First-principles data

| crystal | space group | case | method | remark | substitution energy [eV] |
|---|---|---|---|---|---|
| RuCu3Al6 | P3m1 | Si substituting for Al (site 3 of 6), 1 in 24 | HSE06 | doubtful: it includes the strain energy of another functional's geometry | 0.36 |
| NbRuCu | I4mm | Ta substituting for Nb, 1 in 9 | mBEEF | doubtful: it includes the strain energy of another functional's geometry | -0.15 |
| SnSbTe<sub>3</sub> | P2<sub>1</sub>/m | P substituting for Sb, site fraction 1/8 | r2SCAN+rVV10 | - | 0.79 |
| aluminum arsenide | - | Pb substituting for Al, site fraction 1/27 | PBEsol | doubtful | 2.02 |
| Ba<sub>2</sub>PtPdGa<sub>6</sub> | R-3m | Hg substituting for Ga, site fraction 1/18 | MACE-MPA-0 (machine-learned potential) | - | 0.32 |
| ordered Hf<sub>0.5</sub>Zr<sub>0.5</sub>SeTe | P-3m1 | Bi substituting for Se (next to 3 Hf), site fraction 1/16 | optB88-vdW | doubtful: it includes the strain energy of another functional's geometry | 2.52 |
| Zr<sub>4</sub>RhGe | I422 | Sn substituting for Ge, site fraction 1/4 | BEEF-vdW | doubtful: it includes the strain energy of another functional's geometry | 1.12 |
| TaMo<sub>7</sub>N<sub>8</sub> | Cm | C substituting for N (site 5 of 6), site fraction 1/16 | r2SCAN | - | 1.05 |
| SnGe<sub>5</sub>Si<sub>8</sub> | Imm2 | As substituting for Ge (site 3 of 5), site fraction 1/10 | HSE06 | doubtful: it includes the strain energy of another functional's geometry | 0.66 |
| potassium manganese fluoride | Pnma | Ni substituting for Mn, site fraction 1/8 | HSE06 | not the ground state | 1.27 |
| cadmium selenide | Fm-3m | Ge substituting for Se, site fraction 1/16 | PET-OMat-S (machine-learned potential) | - | 2.48 |
| CeMnNi<sub>4</sub> | F-43m | La substituting for Ce, site fraction 1/4 | MACE-MPA-0 (machine-learned potential) | - | 0.55 |
| Co2AlGe | Fm-3m | Si substituting for Al, 1 in 8 | PBEsol | - | 0.25 |
| La<sub>2</sub>Au<sub>3</sub>GaAl<sub>4</sub> | C222 | Lu substituting for La, site fraction 1/6 | PBEsol | - | 0.82 |
| silver arsenate | R3c | P substituting for O (1-fold site), site fraction 1/16 | PBEsol | - | 1.73 |
| Ca<sub>5</sub>Ga<sub>2</sub>N<sub>4</sub> | P2<sub>1</sub>/c | Mg substituting for Ca (site 3 of 3), site fraction 1/20 | MACE-MPA-0 (machine-learned potential) | - | 0.80 |
| K<sub>2</sub>HfTaO<sub>6</sub> | Fm-3m | La substituting for K, site fraction 1/8 | HSE06 | - | -10.17 |
| Hg<sub>4</sub>Zn<sub>2</sub>Se<sub>3</sub>Te<sub>3</sub> | Pm | As substituting for Se (site 1 of 3), site fraction 1/6 | PBEsol | - | 1.07 |
| Cd<sub>5</sub>Zn<sub>2</sub>Se<sub>7</sub> | Cm | S substituting for Se (site 1 of 7), site fraction 1/21 | r2SCAN+D3(BJ) | doubtful: it includes the strain energy of another functional's geometry | -0.26 |
| Cu3Au-type VIr<sub>3</sub> | - | In substituting for vanadium, site fraction 1/8 | SCAN+rVV10 | doubtful: it includes the strain energy of another functional's geometry | 2.59 |
| Y<sub>4</sub>CS<sub>3</sub> | I4/mmm | I substituting for S (site 1 of 2), site fraction 1/12 | PET-MAD-S 1.6 (machine-learned potential) | - | 3.55 |
| SrPt<sub>2</sub>ZnIn | I-4m2 | Hg substituting for Zn, site fraction 1/5 | MACE-MPA-0 (machine-learned potential) | - | 0.49 |
| ordered Sn<sub>0.5</sub>Ge<sub>0.25</sub>Si<sub>0.25</sub> | I2<sub>1</sub>2<sub>1</sub>2<sub>1</sub> | Bi substituting for Sn (next to 2 Ge and 2 Sn), site fraction 1/16 | r2SCAN | doubtful | 0.61 |
| Ti3Rh2Pt2 | C2/m | Al substituting for Pt, 1 in 8 | r2SCAN | - | 0.52 |
| TaSn4Se10 | P-3m1 | As substituting for Se (site 2 of 5), 1 in 30 | r2SCAN+D3(BJ) | - | 1.71 |
| stannite CuZn2InS4 | I-42m | Ga substituting for Zn, 1 in 8 | HSE06 | doubtful: it includes the strain energy of another functional's geometry | 1.80 |
| CsBeBr<sub>3</sub> | C2/m | Te substituting for Br (5-fold site), site fraction 1/24 | WC | doubtful: it includes the strain energy of another functional's geometry | 3.03 |
| Ta<sub>2</sub>WS<sub>5</sub>Se | Cm | P substituting for S (site 3 of 3), site fraction 1/20 | r2SCAN+D3(BJ) | - | 2.16 |
| CaCuO<sub>2</sub> | P4/mmm | Na substituting for Cu, site fraction 1/8 | HSE06 | - | -0.98 |
| tetragonal LaVO4 | I41/amd | K substituting for La, 1 in 6 | TM | doubtful: it includes the strain energy of another functional's geometry | 10.03 |
| V<sub>4</sub>Mo<sub>3</sub> | R-3m | Mn substituting for vanadium (site 1 of 2), site fraction 1/16 | LDA | doubtful: it includes the strain energy of another functional's geometry | -0.13 |
| B1 hafnium nitride | - | Pt substituting for Hf, site fraction 1/16 | HSE06 | doubtful | 4.74 |